* pseudomorphic V on Pt(111): rev-vdW-DF2 (remark: the same calculation in r2SCAN+rVV10 missed its lab check on wetting; the program warned about an electronic state) monolayer binding energy per adatom, relative to atoms in vacuum, for the first ML (> 0 if bound) 5.55 eV
* tetragonal lead(II) titanate (P4mm), Cl at the O position (Cl_O), site 1b, first coordination shell 1 × Ti, average site–Ti distance 1.76 Å: r2SCAN with HSE06 band edges (remark: a further charge may be stable; this method missed its lab check) highest stable defect charge state 1 e, minimum stable charge state 0.00 e
* TaF5 adsorbed on the clean Ru(0001) surface, molecularly adsorbed at 0.99 per nm²: r2SCAN+rVV10 total Bader charge summed over the adsorbate atoms, net of nuclear charge -0.51 e, ΔΦ_ads 0.69 eV
* alpha-aluminum(III) oxide (R-3c), Pd at the Al position (Pd_Al), charge -3, atom: Pd with 3 O at 2.10 Å, part of the defect: PBEsol ΔSCF on r2SCAN geometries (remark: such values missed their lab check, which had only other elements) Pd 3d binding energy minus that of palladium substituting for aluminum in charge state +1 -9.08 eV
* α-cristobalite SiO2(101) with OSi(CH3)3 and OH surface densities of 2.4 and 2.4 nm⁻², respectively, band of the Si-O stretch of OH bonded to Si (mixed with the motion of the slab's own bonds; 4 modes per cell), lateral cell size 1.6 nm²: DFT (PBEsol) (remark: not checked against measurements; one of several forms of this termination; rough, from few k-points) per-cell infrared absorption intensity summed over x and y in the surface plane 280 km/mol
* NbI4 (Cmc21): r2SCAN+rVV10//rev-vdW-DF2 (remark: not checked against measurements) formation enthalpy (from solid Nb and I₂ gas) -0.90 eV atom⁻¹
* amorphous Ga2O3, Ga atom (neighbours O at 1.84, 1.87, 1.87 and 1.89 Å; nearest metal Ga at 3.09 Å; 4.93 Å from the defect) at an O vacancy holding one H (charge 0; as H on metal; the missing O was bonded to 3 Ga; nearest metals Ga at 1.9 Å, Ga at 2.0 Å, Ga at 3.0 Å, Ga at 3.0 Å and Ga at 3.0 Å): r2SCAN meta-GGA (remark: a learned potential made the glass; this form is never the stable one in HSE06) s-like net spin within the atom's PAW radius 0.009 electrons, p spin population ρp inside the atom's PAW sphere 0.005 electrons, local d spin magnetization in the PAW sphere 0.001 electrons
* N on O's site in amorphous InGaZnO4, at an O site originally bonded to Zn at 1.91 Å, In at 2.16 Å, In at 2.16 Å, In at 2.29 Å: HSE06 (relaxed in HSE06) (remark: a learned potential made the glass; not checked against measurements, and a related check on crystals missed; one site in one model) reaction energy Er for occupying the vacant O site from ½N2 (charge state going from 0 to -1, electron chemical potential at the CBM, negative if downhill) 0.27 eV, reaction energy Er for occupying the vacant O site from ½N2 (charge state going from +2 to -1, electron chemical potential at the CBM, negative if downhill) -0.71 eV
* an extra W atom in amorphous TiN, relaxed from the largest voids, mean over sites: r2SCAN meta-GGA (remark: a learned potential made the glass) electrons lost by W at its resting site (Bader analysis) 0.84 e, Bader atomic volume of W in the relaxed resting position 15.4 Å³, m_W at the local minimum 0.0 μ_B, dNN of W at its relaxed site 2.02 Å
* amorphous oxide with a metal composition of In:Ga:Zn = 4:2:3, Ga atom (bonded to 4 O; 3.72 Å from the defect) at an O vacancy (charge +2; the missing O was bonded to 2 In, 1 Ga and 1 Zn; nearest metals Ga at 2.0 Å, In at 2.1 Å, In at 2.5 Å, Zn at 2.6 Å and Zn at 3.2 Å): r2SCAN meta-GGA (remark: not checked against measurements; a learned potential made the glass; without the cell's charged background, about 0.2 eV higher per unit of positive charge; with the core hole its sign may differ) initial-state ΔBE(Ga 1s) vs. the Ga mean in the defect-free film -0.01 eV, initial-state Ga 1s core-level binding energy shift relative to the same atom in the defect-free structure 0.20 eV
* interstitial H near the interface of amorphous HfO2 on amorphous InGa3Zn2O8, 0.9 Å into the amorphous InGa3Zn2O8 from interface 1, bonded to 1 O at charge +1, bonded to 1 O at charge -1: HSE06 hybrid DFT (remark: one site in one model; a metastable level; the glass itself may hold the carrier; includes a wider rearrangement of the stack; the H stays a proton, with its electrons on the stack's own atoms; this method missed its lab check; includes rebonding) optical (vertical) transition level ε_opt(-1→0) with respect to the valence band maximum of amorphous InGa3Zn2O8 1.48 eV, Franck-Condon relaxation energy in charge state 0 after the vertical transition from -1 1.31 eV, mass-weighted atomic displacement on charge capture or emission, ΔQ (0/-1) 7.1 amu^½ Å
* outward diffusion of H at the Si-terminated C54-TiSi2(111) surface, axes a < b < c, 1.5 H atoms/nm², from its most stable site up to 2.15 Å deep to that on the surface, no tunneling: r2SCAN+rVV10 + harmonic transition-state theory on rescaled rev-vdW-DF2 geometries and vibrations (remark: not checked against measurements; the clean surface is partly reconstructed; almost no barrier, so only a formal rate) log₁₀ k (T = 200 °C, k in s⁻¹) 12.9, log₁₀ k (T = 300 °C, k in s⁻¹) 12.9, log₁₀ k (T = 400 °C, k in s⁻¹) 12.9